With PBEsol, we obtain for RhNi4Al5 (101) (P4/mmm, tetragonal) (8.5 Å film) a surface energy of 2.49 J/m².